Computed values

Crystal & Symmetry & System & Functional & Remark & Result \\
\hline
WMoGe2Si2 & Amm2 & - & DFT-PBE & - & density of states N(E) averaged over approximately EF ± 0.2 eV 0.155 states/eV per atom \\
MgPtScSi & P6₃mc & - & DFT (LDA) & - & density of states N(E) averaged over approximately EF ± 0.2 eV 0.293 states/eV per atom \\
NiPtRu₂ & Cm & (010) surface plane, 5.3 Å film & DFT (LDA) & - & density of states N(E) averaged over approximately EF ± 0.2 eV 1.546 states/eV per atom \\
CNb & - & (001) thin film, about 11 Å thick, with Hf for the outermost Nb & DFT-PBEsol & - & density of states N(E) averaged over approximately EF ± 0.2 eV 0.312 states/eV per atom \\
NaTl & - & (110) thin film, about 8 Å thick, with Pb for the outermost Na & DFT (r2SCAN) & doubtful & density of states N(E) averaged over approximately EF ± 0.2 eV 0.469 states/eV per atom \\
CoPt & - & (11-20) thin film, about 8 Å thick ({110} on the underlying cubic axes), with Ir for the outermost Co & DFT-PBEsol & - & density of states N(E) averaged over approximately EF ± 0.2 eV 1.354 states/eV per atom; near-EF spin polarization -42.22 %; maximum local spin moment 1.942 Bohr magnetons \\
GePd₂Si & P2₁ & (100) surface plane, 9.8 Å film & DFT (r2SCAN) & - & density of states N(E) averaged over approximately EF ± 0.2 eV 0.323 states/eV per atom \\
MoReS4 & Pm & sheet, 1 layer & WC & - & density of states N(E) averaged over approximately EF ± 0.2 eV 0.504 states/eV per atom \\
Ag & - & (0001) film, about 12 Å thick, with Au for the outermost Ag & DFT-PBEsol & - & density of states N(E) averaged over approximately EF ± 0.2 eV 0.298 states/eV per atom \\
Mo₃Sn & - & (0001) thin film, about 9 Å thick, with Si for the outermost Sn & DFT-PBEsol & - & density of states N(E) averaged over approximately EF ± 0.2 eV 0.519 states/eV per atom \\
W2MoSi6 & Fmmm & (100) surface, 6.8 Å film & DFT (r2SCAN) & - & density of states N(E) averaged over approximately EF ± 0.2 eV 0.631 states/eV per atom \\
C₆Ti₅W & C2/m & (100) surface plane, 6.4 Å film & DFT (r2SCAN) & doubtful & density of states N(E) averaged over approximately EF ± 0.2 eV 0.297 states/eV per atom \\
NiIrSi2 & Pmn21 & (100) surface, 3.4 Å film & DFT-PBEsol & - & density of states N(E) averaged over approximately EF ± 0.2 eV 0.707 states/eV per atom \\
4H-Cu & P63/mmc & (0001) surface, 14.5 Å film & RPBE & - & density of states N(E) averaged over approximately EF ± 0.2 eV 0.330 states/eV per atom \\
GeNiPdSi & Pmn2₁ & (010) surface plane, 17.2 Å film & DFT (r2SCAN) & - & density of states N(E) averaged over approximately EF ± 0.2 eV 0.400 states/eV per atom \\
B20 AlPt & - & - & DFT-PBEsol & - & density of states N(E) averaged over approximately EF ± 0.2 eV 0.211 states/eV per atom \\